{"formula": "ZnTeO4", "sg": "P21/c", "xc": "HSE06", "formation energy per atom [eV/atom]": -1.12}
{"formula": "KSc3As2Te2", "sg": "R-3m", "xc": "r2SCAN", "formation energy per atom [eV/atom]": -1.49}
{"formula": "Zr4O6(OH)4·H2O", "sg": "C2/c", "xc": "r2SCAN", "formation energy per atom [eV/atom]": -2.54}
{"formula": "Bi8In3IrTa3SbO28", "sg": "P1", "xc": "HSE06", "formation energy per atom [eV/atom]": -1.66}